Computed values

| crystal | space group | case | method | result |
|---|---|---|---|---|
| Ag₂InTaO₅ | P4mm | - | r2SCAN meta-GGA | ρ_calc 7.560 g/cm³; average distance from each atom to its closest neighbor 2.092 Å; a-axis length 3.978 Å; length of lattice vector c 8.212 Å; average first-shell bond length around the Ta site 1.801 Å |
| GaAlO₃ | R-3c | - | DFT (PBEsol) | ρ_calc 5.207 g/cm³; average distance from each atom to its closest neighbor 1.843 Å; a-axis length 4.952 Å; length of lattice vector c 13.04 Å; mean bond length between the Ga site and its 3 nearest neighbours 1.827 Å |
| BiSbSe₃ | C2/m | - | PBE+D3(BJ) | ρ_calc 6.916 g/cm³; average distance from each atom to its closest neighbor 2.844 Å; a-axis length 18.98 Å; b 4.082 Å; length of lattice vector c 7.088 Å; β (conventional cell) 97.05 degrees |
| ordered Sn₀.₃₇₅Si₀.₁₂₅Ge₀.₅ | P-43m | +1.6% isotropic strain within the (001) plane | DFT (PBE) | ρ_calc 4.964 g/cm³; average distance from each atom to its closest neighbor 2.572 Å; shortest Si nearest-neighbour distance 2.504 Å; longest center-to-vertex distance in the Si coordination polyhedron 2.504 Å; strain component in the direction normal to (001) -1.337 % |